First-principles data

Within r2SCAN on r2SCAN+rVV10 geometries, a surface Rh atom (bonded to H and 9 Rh, and to P of the adsorbate; 0.1 Å above the adsorbate-free surface's top heavy atom; one of 2 alike) beside reacted PH3 (split into HP (on Rh) and 2 × H (on Rh)) on bare Rh(111) (coverage 1.01 per nm²) (remark: other products may be lower) is found to have a Bader charge of Rh (ground state) of -0.06 e and a Bader charge of Rh (with the core hole, counting its charge) of -0.17 e.